Q: What does r2SCAN give for Nb3Al2N [P4132, #213]?
A: The shear modulus is 123 GPa and the Young's modulus is 309 GPa.

Task: estimate the r2SCAN result for RbNbO3 [C2/m, #12].
Answer: shear modulus 22 GPa and Young's modulus 60 GPa

Q: What does r2SCAN give for FeZn7 [Fm-3m, #225]?
A: The shear modulus is 39 GPa and the Young's modulus is 104 GPa.

Q: What does PBEsol give for Sr7Mg16CdP16 [P-3m1, #164]?
A: The shear modulus is 38 GPa and the Young's modulus is 94 GPa.

Q: What does r²SCAN+rVV10 give for InTeS [P21/c]?
A: The shear modulus is 16 GPa and the Young's modulus is 41 GPa.

Task: estimate the r²SCAN+rVV10 result for Pd3Te2 [Cmcm, #63].
Answer: shear modulus 29 GPa and Young's modulus 82 GPa

Q: What does r2SCAN give for Mn5Co6Ga [Cmmm, #65]?
A: The shear modulus is 121 GPa and the Young's modulus is 302 GPa.

Q: What does r²SCAN+rVV10 give for TaIrSi [Pnma, #62]?
A: The shear modulus is 143 GPa and the Young's modulus is 368 GPa.

Task: estimate the r2SCAN result for Cs2K7 [R-3m].
Answer: shear modulus 1 GPa and Young's modulus 3 GPa

Task: estimate the r²SCAN+rVV10 result for LaOS [Cmce].
Answer: shear modulus 44 GPa and Young's modulus 115 GPa

Task: estimate the r²SCAN+rVV10 result for TlAgTe [I4/m, #87].
Answer: shear modulus 10 GPa and Young's modulus 28 GPa

Q: What does r2SCAN give for Cu2SnTeSe2 [Imm2, #44]?
A: The shear modulus is 25 GPa and the Young's modulus is 65 GPa.

Task: estimate the r²SCAN+rVV10 result for Y2Zr3Ge4 [P21/c, #14].
Answer: shear modulus 71 GPa and Young's modulus 175 GPa

Task: estimate the r²SCAN+rVV10 result for Sc7Ni2Te2 [Imm2, #44].
Answer: shear modulus 40 GPa and Young's modulus 104 GPa

Q: What does r²SCAN+rVV10 give for Ag2InGaO4 [P-3m1, #164]?
A: The shear modulus is 34 GPa and the Young's modulus is 95 GPa.

Task: estimate the r²SCAN+rVV10 result for Ba7B4Se13 [C2/c, #15].
Answer: shear modulus 18 GPa and Young's modulus 46 GPa